Q: What does LAK give for BaSrNi2O6 (Fm-3m) (remark: doubtful)?
A: The density of electronic states g(E) within roughly 0.4 eV on either side of the Fermi level is 0.770 states/eV per atom and the spin polarisation in the vicinity of the Fermi level is -43.95 %.

Task: estimate the r2SCAN result for InGaPAs (Pmm2, no. 25).
Answer: isotropic aggregate V_S 2.819 km s⁻¹ and θ_D from the mean sound velocity 322.7 K

Task: estimate the optPBE-vdW result for Zr2TiGeO8 (Pmmm, no. 47).
Answer: V/N 12 A^3/atom

Task: estimate the TPSSh result for VGaF3 (Pm-3m, no. 221).
Answer: largest local spin magnetic moment μ_spin 2.650 μ_B

Q: What does PET-OMat-S (machine-learned potential) give for Sc2ZrGa (Pmmm, no. 47)?
A: The softest optical mode frequency at q = 0 (negative if unstable) is 114.1 cm-1.

Task: estimate the HSE06 result for LaHfGe (P4/nmm).
Answer: density of electronic states g(E) within roughly 0.2 eV on either side of the Fermi level 0.944 states/eV per atom

Task: estimate the r2SCAN result for ordered Al0.5Ga0.5 (Cm, no. 8) (remark: doubtful: two programs disagree under PBEsol).
Answer: average nearest-neighbour interatomic distance 2.538 Å, lattice constant a 12.02 Å and c-axis lattice parameter 7.404 Å

Task: estimate the r2SCAN result for Ca2VAsO7 (Cm, no. 8) (uniaxial [100] strain of +0.5%).
Answer: V/N 15 A^3/atom